According to DFT (r2SCAN), InGaZnO4 (R3m) with Ta on 25% of the In sites (3.1×10²¹ cm⁻³) (crystal with Ga and Zn in separate layers, periodic array of neutral dopants, at the undoped r2SCAN lattice, no spin-orbit coupling) (remark: not checked against measurements; its carriers are neither clearly free nor bound) has a mean energy of the lowest majority-spin Ta d level in the conduction band (above the valence band edge) of 3.30 eV, a bottom of the lowest majority-spin Ta d level in the conduction band (above the valence band edge) of 2.41 eV, a top of the lowest majority-spin Ta d level in the conduction band (above the valence band edge) of 3.94 eV, an occupation of the lowest conduction-band Ta d level in the majority spin channel of 71 % and a share on Ta of the lowest majority-spin Ta d level in the conduction band of 60 %.

At the LAK on r2SCAN geometries level, Ta-substituted beta-Ga2O3 (C2/m, Ga-site fraction 1.67%, dopant concentration 6.3×10²⁰ cm⁻³) (neutral dopant in a periodic supercell, site coordinated by 6 O, undoped r2SCAN lattice parameters, without SOC) (remark: not checked against measurements) shows a mean energy of the lowest majority-spin Ta d level in the conduction band (above the valence band edge) of 3.28 eV, a bottom of the lowest majority-spin Ta d level in the conduction band (above the valence band edge) of 3.20 eV, a top of the lowest majority-spin Ta d level in the conduction band (above the valence band edge) of 3.38 eV, an occupation of the lowest conduction-band Ta d level in the majority spin channel of 100 % and a share on Ta of the lowest majority-spin Ta d level in the conduction band of 76 %.